Simulation summary

Compound  Space group  System  Theory  Result
SnCuAg₂  Fm-3m  -  rev-vdW-DF2  DOS within ~0.2 eV of EF 0.228 states/eV per atom; average Fermi velocity 11.41 10⁵ m/s
SrBa₃O₄  Pm-3m  under +1.5% shear between [110] and [001]  revPBE  computed VBM–CBM gap 2.31 eV
KLaRu2Se6  P4/mmm  -  vdW-DF-cx  DOS within ~0.2 eV of EF 1.109 states/eV per atom; near-EF spin polarization -2.93 %; max. atomic spin moment ms 0.651 Bohr magnetons
Hf5CN4  R-3m  -  PBE  ΔHf -1.63 eV per atom
Ge₃Si₃N₈  Pm  (100) biaxial strain, ε = +3%  PET-MAD-S 1.6+D3(BJ) (machine-learned potential)  strain-induced change in total energy 24.77 meV atom⁻¹; mean in-plane stress (negative in compression) 11.46 GPa
FeSeS  Pmn21  -  PBEsol  computed VBM–CBM gap 0.55 eV
La₄N₃F₃  P2/m  -4.5% biaxial strain in (001), no Poisson relaxation  r2SCAN  computed VBM–CBM gap 1.09 eV
TaNbN2  P-6m2  +3.6% uniaxial strain along [1-100]  MACE-MPA-0 (machine-learned potential)  mean atomic volume 11.1 Å3/atom